[r2SCAN+rVV10] rock-salt AlN doped with 16.7 at.% Yb (cation basis), stress-free, Al₄₀Yb₈N₄₈ SQS supercell, one configuration: effective CN of Al = 5.7, mean Al bond length = 2.055 angstrom, effective CN of Yb = 5.9, mean Yb bond length = 2.225 angstrom, effective CN of N = 5.6, mean N bond length = 2.075 angstrom
[r2SCAN+rVV10] ZrO₂:Al,Ta (12.5 and 12.5 cat%, respectively) in the monoclinic P21/c phase, stress-free, Zr₂₄Al₄Ta₄O₆₄ SQS supercell, one configuration: effective CN of Al = 5.2, mean Al bond length = 1.926 angstrom, effective CN of Zr = 6.5, mean Zr bond length = 2.127 angstrom, effective CN of Ta = 6.3, mean Ta bond length = 2.029 angstrom
[r2SCAN+rVV10] wurtzite AlN with Li on 4.17% of the cation sites and P on 4.17% of the cation sites, stress-free, one quasi-random Al44Li2P2N48 cell: effective CN of Al = 3.9, mean Al bond length = 1.883 angstrom, effective CN of Li = 3.9, mean Li bond length = 2.022 angstrom, effective CN of P = 4.0, mean P bond length = 1.685 angstrom
[r2SCAN+rVV10] rock salt Al0.75Sc0.25N with In on 16.7% of the cation sites, stress-free, one quasi-random Al28Sc12In8N48 cell: effective CN of Al = 5.7, mean Al bond length = 2.074 angstrom, effective CN of Sc = 5.9, mean Sc bond length = 2.187 angstrom, effective CN of In = 5.9, mean In bond length = 2.230 angstrom
[r2SCAN+rVV10] zinc-blende Al₀.₆₇Sc₀.₃₃N co-doped with 2.08% Mg on the cation sublattice and 2.08% O on the anion sublattice, stress-free, Al₃₁Sc₁₆MgN₄₇O SQS supercell, one configuration: effective CN of Al = 4.0, mean Al bond length = 1.910 angstrom, effective CN of Sc = 4.0, mean Sc bond length = 2.071 angstrom, effective CN of Mg = 4.0, mean Mg bond length = 2.041 angstrom
[r2SCAN+rVV10] antipolar orthorhombic (Pbca) HfO2 with Al on 3.12% of the cation sites and F on 1.56% of the anion sites, stress-free, one quasi-random Hf31AlO63F cell: effective CN of Al = 4.9, mean Al bond length = 1.936 angstrom, effective CN of Hf = 6.9, mean Hf bond length = 2.132 angstrom, effective CN of O = 3.4, mean O bond length = 2.124 angstrom
[r2SCAN+rVV10] (Li, V)-codoped w-AlN with Li on 12.5% and V on 12.5% of cation sites, stress-free, Al₃₆Li₆V₆N₄₈ SQS supercell, one configuration: effective CN of Al = 3.9, mean Al bond length = 1.881 angstrom, effective CN of V = 3.8, mean V bond length = 1.836 angstrom, effective CN of Li = 3.7, mean Li bond length = 2.021 angstrom
[r2SCAN+rVV10] wurtzite AlN with Ca on 4.17% of the cation sites and Si on 4.17% of the cation sites, stress-free, one quasi-random Al44Ca2Si2N48 cell: effective CN of Al = 4.0, mean Al bond length = 1.892 angstrom, effective CN of Ca = 4.0, mean Ca bond length = 2.214 angstrom, effective CN of Si = 4.0, mean Si bond length = 1.776 angstrom